Computed values

monoclinic Ag₈Hg₃Ge₄MoO₁₆ (C2) was studied in r2SCAN, where its volume equals 15.0 Å3/atom.
The (11-22) surface of ThMn2Co3 (P6/mmm) was studied in r2SCAN, where its work function Φ equals 3.78 eV.
The (103) surface of ScAsTe (Pnma) was studied in r2SCAN+rVV10, where its surface energy per unit area equals 0.82 J/m^2.
Within r2SCAN, Ag2GaBSe4 (I-4) is found to have a formation enthalpy of -0.33 eV per atom.
rhombohedral bismuth magnesium telluride Bi₂MgTe₄ (R-3m) was studied in r2SCAN, where its volume equals 33.7 Å3/atom.
triclinic strontium zirconium nitride Sr₄ZrN₄ (P-1) was studied in HSE06, where its calculated direct band gap equals 1.88 eV and its calculated Eg^SOC equals 1.76 eV.
The (100) surface of Hf2O (Pnnm) was studied in r2SCAN, where its surface energy per unit area equals 1.91 J/m^2.
a CdI2-type SnSe₂(0001) slab was studied in band alignment in G0W0 (on r2SCAN's bands), where its G0W0 ionization potential equals 6.62 eV and its G0W0 electron affinity of the most stable surface equals 5.53 eV. In the lab, SnSe2 (P-3m1) shows an electron affinity of 5.18 eV (n-type).
a rhombohedral Sc₂PTe(10-14) slab (R-3m) was studied in r2SCAN, where its surface energy per unit area equals 0.61 J/m^2.
rhombohedral Na₂Sn(OH)₆ (R-3) (scheme: MBD-FI, parts: layers) was studied in HSE06 without dispersion (on r2SCAN+rVV10's structures), where its HSE06 exfoliation energy without dispersion correction equals 9.6 meV/Å^2.
monoclinic scandium nitride Sc₅N₄ (C2/m) was studied in PBEsol, where its B0 equals 170 GPa.
Within r2SCAN, the (310) surface of eta6-Cu5Sn4 (C2) is found to have a surface energy per unit area of 0.82 J/m^2.